{"compound": "a free-standing (010) film of 6 cation layers cut from non-polar orthorhombic (Pbcn) HfO2", "system": "indexed on a 4.9 × 5.7 × 5.2 Å cell, with 1 H2O taken up on each face per 25 Å² cell", "method": "r²SCAN+rVV10", "remark": "not checked against measurements; it may have no barrier to the lower form; only metastable", "(d_1,2 − d_bulk)/d_bulk for cation planes numbered from the surface (mean over both sides of the slab) [%]": -1.1, "(d_2,3 − d_bulk)/d_bulk for cation planes numbered from the surface (mean over both sides of the slab) [%]": -0.2, "(d_3,4 − d_bulk)/d_bulk for cation planes numbered from the surface (mean over both sides of the slab) [%]": -0.2}
{"compound": "(0001) slab in vacuum with 6 cation layers cleaved from bulk wurtzite AlN (space group P6_3mc)", "system": "2×2 periodicity, ion pairs adsorbed at 1 per 33 Å², NH2⁻ on the positive side and H⁺ on the negative side", "method": "r²SCAN+rVV10", "remark": "not checked against measurements; without spin, though a triplet is lower in r2SCAN+rVV10; it may have no barrier to the lower form; only metastable", "(d_1,2 − d_bulk)/d_bulk for cation planes numbered from the +P face [%]": -3.1, "(d_2,3 − d_bulk)/d_bulk for cation planes numbered from the +P face [%]": -1.1, "(d_3,4 − d_bulk)/d_bulk for cation planes numbered from the +P face [%]": -2.0, "(d_4,5 − d_bulk)/d_bulk for cation planes numbered from the +P face [%]": -1.8, "(d_5,6 − d_bulk)/d_bulk for cation planes numbered from the +P face [%]": -2.4}